DFT results

We ran PW91 on a neutral H interstitial in MnS in R-3m (28-atom cell) and found that its total spin magnetic moment of the cell is 1 μB and its largest on-site spin moment is 4.098 μB.